Si-doped Σ11 (113)[1-10] symmetric tilt grain boundary in bcc Mo, solute concentration at the boundary of 1 atom/0.99 nm² by DFT (PBEsol) (remark: the same calculation in r2SCAN missed its lab check) => impurity segregation energy from substitutional solution in bulk molybdenum, energetically most favourable site (negative if bound) -1.25 eV